Calculated properties

| formula | symmetry | case | functional | remark | result |
|---|---|---|---|---|---|
| bare Ir(111) | - | Al atom (bonded to O and 2 C, and to 2 Ir of the surface) of intact adsorbed AlMe2(OiPr), coverage 0.98 per nm² | r2SCAN on r2SCAN+rVV10 geometries | partly dissociated, with a bond stretched by over 18% | initial-state Bader charge of Al (no core hole) 2.28 e; final-state Bader charge of Al, including the core-hole charge 1.97 e; ΔN$_{Bader}$ of the adsorbate (core-hole state minus ground state, overestimates charge transfer) 1.12 |
| C | Fd$\bar{3}$m | Pt$_{\mathrm{C}}$ defect | DD-RSH-CAM | - | ZPL energy for electron capture by the +1 charge state 2.91 eV; structural relaxation energy after a defect of charge +1 captures an electron 0.30 eV; avg. phonon energy (e⁻ capture at q = +1) 87 meV; classical barrier height E$_b$ for radiationless electron capture at defect charge +1 5.63 eV; free-to-bound emission peak (radiative electron capture, initial q = +1) 2.61 eV; free-to-bound emission linewidth at room temperature (electron capture in charge state +1) 0.40 eV |
| (001) MgO/CaO superlattice in the rock-salt structure | - | 3/1 cation-layer repeat, stress σ = 0, SG P4/mmm, axes a$_{pc}$ ≤ b$_{pc}$ | DFT (LDA) | not checked against measurements | unit-cell edge length a 4.361 angstrom; lattice parameter b 4.361 angstrom; lattice parameter c 4.296 angstrom; V/Z 20.43 Å^3 |
| digenite (Cu$_9$S$_5$) | - | r2SCAN lattice parameters and atomic positions | DFT-PBEsol | - | ρλ along the a axis at constant λ 24.2 ×10⁻¹⁶ Ω m²; ρλ along the c axis at constant λ 60.9 ×10⁻¹⁶ Ω m²; ρ$_{0λ}$ from the directionally averaged conductivity in the constant-mean-free-path approximation 30.3 ×10⁻¹⁶ Ω m² |